Task: estimate the r2SCAN result for the AuCu3/diamond(110) metal-semiconductor junction.
Answer: interface energy 4.49 J/m²

Q: What does r2SCAN give for the TiIr3/ZnO(000-1) metal-semiconductor junction?
A: The interface energy is 0.24 J/m².